First-principles data

Fe2S3 (P-31c, No. 163) | PBEsol+SOC | density of states within about 0.4 eV of the Fermi level: 0.933 states/eV per atom | largest spin moment on one atom: 0.834 μB | largest orbital moment on one atom, in size: 0.074 μB | energy relative to the C2/m structure: -136.3 meV/atom
RhC6N6H3 (P-31m), +2.4% biaxial strain in the (0001) plane, other dimensions held | rVV10 | calculated smallest direct gap: 4.868 eV